Compound & Symmetry & System & Theory & Mean outward shift of the defect site's first shell of neighbours [Å] & Largest shift of a host atom [Å] \\
\hline
yttrium scandium indium nitride Y$_3$Sc$_2$InN$_6$ & P$\bar{3}$m1 & neutral vacancy on the nitrogen sublattice (next to 3 Sc and 3 Y), supercell size: 48 atoms & r2SCAN & 0.081 & 0.100 \\